DFT results

compound & symmetry & case & theory & remark & result \\
\hline
Al$_4$CdCuO$_8$ & F$\bar{4}$3m, cubic & - & WC & doubtful: it includes the strain energy of another functional's geometry & enthalpy of formation -2.38 eV atom⁻¹ \\
K2MnF4 & I4/mmm & (001) surface, 19.7 Å film & PBEsol & - & surface energy per unit area 0.23 J m⁻² \\
ordered In$_{0.25}$Ga$_{0.75}$N & P3m1, trigonal & Fe replacing Ga (site 3 of 3), 1/12 substitution & r²SCAN & - & net μ$_{spin}$ per cell 5 Bohr magnetons; largest atomic spin magnetic moment 3.896 Bohr magnetons \\
wurtzite AlP & P63mc & (11-20) surface, 11.7 Å film & PBEsol+D3(BJ) & doubtful: it includes the strain energy of another functional's geometry & surface energy per unit area 1.15 J m⁻² \\
2H-S$_2$W & - & neutral W vacancy, (0001) biaxial strain ε = +2.4%, 24-atom cell, W-rich limit & r²SCAN+D3(BJ) & doubtful & defect formation energy 6.48 eV \\
Bi$_5$SbTe$_6$ & P3m1, trigonal & neutral Te vacancy (site 3 of 6), supercell of 36 atoms & PBE+D3(BJ) & - & average outward movement of the atoms coordinating the defect site -0.157 angstrom; max. displacement of host atoms 0.175 angstrom \\
CGe$_3$Si$_4$ & Pm, monoclinic & neutral C vacancy (site 2 of 2), 32-atom supercell, elemental reference states & PBE & - & defect formation energy 0.24 eV \\
Co$_2$GeLaSi & I4mm, tetragonal & (1 0 0)-oriented surface, 8.0 Å thick film & PBE & - & density of states N(E) averaged over approximately E$_F$ ± 0.2 eV 0.724 states/eV per atom \\
HfO$_8$Si$_2$Sn & I$\bar{4}$m2, tetragonal & vanadium replacing Sn, 1/4 substitution & PBE & - & lattice constant a 6.600 angstrom; unit-cell parameter c 6.015 angstrom; mean dopant–neighbour distance over the 8 closest atoms 2.131 angstrom; volume change per atom -1.269 % \\
AlGa$_3$In$_2$P$_6$ & Pm, monoclinic & - & optB88-vdW & - & calculated band gap 1.07 eV \\
S$_4$SnZr & P$\bar{3}$m1, trigonal & vanadium replacing Zr, 1/4 substitution & r²SCAN+D3(BJ) & - & substitutional energy 3.08 eV \\
C$_3$Hf$_2$Ti & I4/mmm, tetragonal & N replacing C (next to 5 Hf and 1 Ti), 1/15 substitution & r²SCAN+D3(BJ) & - & density of states N(E) averaged over approximately E$_F$ ± 0.4 eV 0.141 states/eV per atom \\
defect chalcopyrite In$_2$Se$_4$Zn & - & neutral Zn vacancy, (001)-oriented, in-plane biaxial strain of -1%, supercell size 35 atoms & HSE06 & doubtful & net μ$_{spin}$ per cell 2 Bohr magnetons; largest atomic spin magnetic moment 0.215 Bohr magnetons \\
ordered Mg$_{0.5}$Cd$_{0.5}$Ga$_2$O$_4$ & F$\bar{4}$3m, cubic & - & SevenNet-l3i5 (machine-learned potential) & - & enthalpy of formation -1.87 eV atom⁻¹ \\
CoAl6 & C2/m & (001) surface, 6.3 Å film & optB88-vdW & - & WF 4.24 eV \\
ordered Ta$_{0.4}$Nb$_{0.6}$N & P$\bar{6}$m2, hexagonal & neutral Ta vacancy, supercell of 40 atoms & PBE & - & density of states N(E) averaged over approximately E$_F$ ± 0.4 eV 0.221 states/eV per atom \\
GeSb$_2$Te$_4$ & R$\bar{3}$m, rhombohedral & Au replacing Ge, 1/4 substitution & PBEsol & - & lattice constant a 4.233 angstrom; unit-cell parameter c 38.70 angstrom; mean dopant–neighbour distance over the 6 closest atoms 2.856 angstrom; volume change per atom -0.976 % \\
ordered Si$_{0.5}$Ge$_{0.5}$ & Imm2, orthorhombic & - & PBEsol & - & V/N 21.4 Å3/atom \\
rhombohedral Bi & R$\bar{3}$m, rhombohedral & - & revPBE & doubtful & density of states N(E) averaged over approximately E$_F$ ± 0.2 eV 0.040 states/eV per atom \\
fluorite-type CoSi2 & Fm-3m & (110) surface, 3.8 Å film & r²SCAN & - & density of states N(E) averaged over approximately E$_F$ ± 0.2 eV 0.594 states/eV per atom \\
C$_3$NbTaTi & I4mm, tetragonal & - & PBE & - & lattice constant a 3.139 angstrom; unit-cell parameter c 13.29 angstrom; density 9.071 g/cm3; average distance from each atom to its closest neighbor 2.179 angstrom; shortest nearest-neighbor distance 2.168 angstrom \\
WSSe & - & Bi substituting for Se in a sheet, 25% Bi & r²SCAN & doubtful & WF 4.55 eV \\
AsBiGaIn & R3m, rhombohedral & (11$\bar{2}$0)-oriented surface, 8.8 Å thick film & r²SCAN+D4 & doubtful: it includes the strain energy of another functional's geometry & surface energy per unit area 0.54 J m⁻² \\
Al$_2$C$_2$NbTi$_3$ & P3m1, trigonal & B replacing C (next to 6 Ti), 1/8 substitution & PBE & - & lattice constant a 3.082 angstrom; unit-cell parameter c 13.87 angstrom; mean dopant–neighbour distance over the 6 closest atoms 2.163 angstrom; volume change per atom 0.905 % \\
ZrTi4N5 & I4/m & - & LDA (VWN) & - & density of states N(E) averaged over approximately E$_F$ ± 0.2 eV 0.430 states/eV per atom \\
CoNiSi4 & P4/mmm & neutral Co vacancy, 24-atom cell & PBEsol & - & average outward movement of the atoms coordinating the defect site -0.020 angstrom; max. displacement of host atoms 0.220 angstrom \\
GaS & P-6m2 & sheet, 4 layers & r²SCAN+D3(BJ) & - & electron affinity 3.78 eV \\
O$_4$SiZr & I4$_1$/amd, tetragonal & (1 1 0)-oriented surface, 9.4 Å thick film & PBE & - & average distance from each atom to its closest neighbor 1.730 angstrom; extent of the slab's atomic coordinates along the surface normal 8.964 angstrom; shortest nearest-neighbor distance 1.632 angstrom \\
Ni3Sn4 & C2/m & (001) surface, 15.3 Å film & PBE & - & density of states N(E) averaged over approximately E$_F$ ± 0.2 eV 0.589 states/eV per atom \\
GeN$_4$Si$_2$ & Pm, monoclinic & Fe replacing Si (site 1 of 4), 1/8 substitution & PBEsol & - & net μ$_{spin}$ per cell 4 Bohr magnetons; largest atomic spin magnetic moment 2.964 Bohr magnetons \\
ordered W$_{0.5}$Mo$_{0.5}$S$_{1.5}$Te$_{0.5}$ & P3m1, trigonal & neutral Mo-on-W antisite defect, 24-atom supercell, elemental reference states & PET-OMat-S+D3(BJ) (machine-learned potential) & - & defect formation energy -0.19 eV \\
HfS$_5$SeSn$_2$ & P3m1, trigonal & neutral S-on-Se antisite defect, 36-atom supercell, elemental reference states & r²SCAN+D3(BJ) & - & defect formation energy -0.33 eV \\